Compound; Space group; Functional; Theoretical QP gap Eg (G₀W₀, no e–h interaction) [eV]
CdI2-type MgBr2; -; G0W0 from r²SCAN, before the exciton; 7.12
SrSiF6; Fm-3m, #225; G0W0 from r²SCAN, before the exciton; 12.36
Cs4P2O7; C2/m, #12; G0W0 from r²SCAN, before the exciton; 7.70
gamma-LiBO2; -; G0W0 from r²SCAN, before the exciton; 10.83
LuRhO3 perovskite; -; G0W0 from r²SCAN, before the exciton; 2.32
Cs2HBr; R-3m, #166; G0W0 from r²SCAN, before the exciton; 5.54
Mg3Br4Cl2; C2/m, #12; G0W0 from r²SCAN, before the exciton; 7.53
NaCl-type BaSe; -; G0W0 from r²SCAN, before the exciton; 3.59
Na3AsS4; P-421c, #114; G0W0 from r²SCAN, before the exciton; 3.62
Li4ZrTiO6; P2/c, #13; G0W0 from r²SCAN, before the exciton; 5.00
jadeite-type NaAlGe2O6; -; G0W0 from r²SCAN, before the exciton; 6.64
AgAl3S5; P1, #1; G0W0 from r²SCAN, before the exciton; 4.29
LiPO3; Pbcn; G0W0 from r²SCAN, before the exciton; 9.96
K2HfS3; Cmc21, #36; G0W0 from r²SCAN, before the exciton; 3.84
Cs3PO4; P21/m; G0W0 from r²SCAN, before the exciton; 6.55
Ba(NH2)2; C2/m; G0W0 from r²SCAN, before the exciton; 4.76
NaSrBr3; R-3; G0W0 from r²SCAN, before the exciton; 7.30
vacancy-ordered double perovskite Cs2HfBr6; -; G0W0 from r²SCAN, before the exciton; 5.77
SrTi(PO4)2; C2/m, #12; G0W0 from r²SCAN, before the exciton; 5.39
KNH2; P21/m, #11; G0W0 from r²SCAN, before the exciton; 5.04
MoSi2N4; P63/mmc, #194; G0W0 from r²SCAN, before the exciton; 2.33
BaSi6ON8; Pnnm, #58; G0W0 from r²SCAN, before the exciton; 5.66
jervisite (NaScSi2O6); -; G0W0 from r²SCAN, before the exciton; 8.70
LiAlSeBr2; Cc, #9; G0W0 from r²SCAN, before the exciton; 5.80
Sc4(SO3)(SO4)5; P1, #1; G0W0 from r²SCAN, before the exciton; 7.28
RbBrO3; R3m, #160; G0W0 from r²SCAN, before the exciton; 7.02
KNa2P; Fm-3m, #225; G0W0 from r²SCAN, before the exciton; 2.33
Ga4B6O15; R3, #146; G0W0 from r²SCAN, before the exciton; 7.88
YAl(BO3)2; R-3; G0W0 from r²SCAN, before the exciton; 8.81
α-quartz-type AlPO4; -; G0W0 from r²SCAN, before the exciton; 9.70
CsCaAs; P4/nmm, #129; G0W0 from r²SCAN, before the exciton; 2.60
Cs2(N3)Br; I4/mmm, #139; G0W0 from r²SCAN, before the exciton; 6.82